Computed values

Q: What does PET-OMat-S (machine-learned potential) give for monoclinic Ti-Nb compound TiNb₅ [P2/m, No. 10]?
A: The lowest ω_opt(Γ) (< 0 if imaginary) is 73.32 1/cm.

Task: estimate the GGA-PBEsol result for wurtzite aluminum arsenide (-1.2% uniaxial strain along [11-20]).
Answer: lowest ω_opt(Γ) (< 0 if imaginary) 66.29 1/cm and direction-averaged optical dielectric constant 9.513
Experimentally, unstrained AlAs (zincblende, F-43m) has an electronic permittivity of 8.16.